formula & symmetry & system & functional & typical nearest-neighbour Pd–Pd separation [Å] & typical interatomic distance from palladium to the closest aluminum atom [Å] & typical nearest-neighbour Al–Al separation [Å] \\
\hline
Pd₂Al₃ & #164 & Al randomly substituted for Pd, c = 6.0/100 per lattice site, or 15% relative to Pd sites only & DFT-PBEsol & 2.92 & 2.49 & 2.77 \\